First-principles data

tetragonal lead tetroxide, cadmium dopant on a lead site (3-fold site), 1 in 12; N12 (remark: doubtful: it includes the strain energy of another functional's geometry); substitutional energy 0.98 eV
Ti$_{3}$PtSi$_{4}$ [No. 6], molybdenum dopant on a titanium site (site 3 of 3), 1 in 12; DFT (PBEsol); substitutional energy 0.97 eV
Pb4Cd2SnTe7 [Cm], Sb substituting for Pb (site 2 of 4), 1 in 12; SG4; substitutional energy 0.77 eV
La$_{8}$SnBi$_{4}$Te$_{3}$ [No. 166], antimony dopant on a bismuth site (site 1 of 2), 1 in 8; r²SCAN+SOC (remark: doubtful: it includes the strain energy of another functional's geometry); substitutional energy -0.48 eV
SrMg4Y3 [P4/mmm], Ag substituting for Mg, 1 in 16; HSE06 hybrid DFT (remark: doubtful: it includes the strain energy of another functional's geometry); substitutional energy -0.28 eV
ordered SiS$_{1.5}$Se$_{0.5}$ [No. 8], chlorine dopant on a sulfur site (site 2 of 3), 1 in 24; r²SCAN+D3(BJ); substitutional energy 1.77 eV
ordered Mg$_{0.25}$Cd$_{0.5}$Zn$_{0.25}$O [No. 12], mercury dopant on a cadmium site, 1 in 8; PET-OMat-S (machine-learned potential); substitutional energy 1.92 eV
KBa$_{3}$Ru$_{2}$O$_{9}$ [No. 164], phosphorus dopant on an oxygen site (5-fold site), 1 in 18; r2SCAN meta-GGA (remark: not the ground state); substitutional energy 4.11 eV
ZrTaC$_{2}$ [No. 156], lead dopant on a tantalum site (site 2 of 3), 1 in 9; SevenNet-0 (machine-learned potential); substitutional energy 5.67 eV
Ba4CaInAl5 [P-6m2], Hg substituting for Al (4-fold site), 1 in 20; DFT (PBEsol); substitutional energy -0.18 eV
D022 TaAl3 [I4/mmm], Au substituting for Ta, 1 in 9; r2SCAN meta-GGA; substitutional energy 1.82 eV
Nb$_{6}$CN$_{5}$ [No. 187], tin dopant on a niobium site (site 1 of 3), 1 in 24; PET-OMat-S (machine-learned potential); substitutional energy 4.51 eV